Crystal, Space group, Method, Atomic volume [Å^3/atom]
HfTaNbC₃, Imm2, PBEsol, 11.3